Calculated properties

formula & system & method & remark & result \\
\hline
zinc-blende SiGe & fluorine–phosphorus defect pair (F$_{i}$–P$_{Ge}$), chemically ordered alloy & hybrid DFT (HSE06) & P_Ge–F_i(+2) can rearrange into a lower defect; at or just beyond a band edge in HSE06 & (2+/0) level relative to the valence band maximum 0.00 eV; (2+/0) level's depth below the conduction band minimum 1.09 eV \\
lithium niobate-type zinc metagermanate & antimony-on-germanium substitution (Sb$_{Ge}$) & DD-RSH-CAM & - & (1+/0) level relative to the valence band maximum 4.95 eV; (1+/0) level's depth below the conduction band minimum 0.01 eV \\